First-principles data

crystal, space group, system, method, surface energy per unit area [J m-2]
Fe5AlSi4(111) surface, P4/mmm, non-spin-polarized, r2SCAN, 2.53